First-principles data

| Compound | Symmetry | System | Method | Result |
|---|---|---|---|---|
| Ge₅SiN₈ | I-4, #82 | biaxial ε_∥ = +1.5%, (001) plane | PBE | mean in-plane stress, positive in tension 4.121 GPa |
| TaHf₂Y | Pmm2, #25 | under biaxial strain of -2.4% in the (001) plane, other dimensions fixed | PET-OMat-S (machine-learned potential) | energy relative to the unstrained cell 18.71 meV/atom; mean in-plane stress, positive in tension -5.675 GPa |